| Crystal | Space group | Theory | Electron-phonon resistivity at room temperature along the direction of highest conductivity [μΩ cm] | Average phonon-limited current spin polarization [%] | Absolute value of the average spin polarisation of the phonon-limited current [%] | Largest phonon-limited transport spin polarisation along any direction [%] |
|---|---|---|---|---|---|---|
| orthorhombic Ni4PdPt | No. 38 | PBEsol | 3.48 | 67 | 67 | 71 |